GaIn₂ScO₆ [R3, #146], uniaxially strained by -1.6% along [112̄0] by DFT (LDA) → average transverse strain 0.595 %
Pb₃Si₃C₄Ge₂ [P3m1, #156], uniaxially strained by -2% along [11̄00] by rev-vdW-DF2 → average transverse strain 0.436 %
WTaSe₃Te [P3m1, #156], uniaxially strained by +2% along [11̄00] by rev-vdW-DF2 → average transverse strain -0.428 %
Pt₃TeSe₅ [P31m, #157], uniaxially strained by -1.5% along [112̄0] by rev-vdW-DF2 → average transverse strain 0.657 %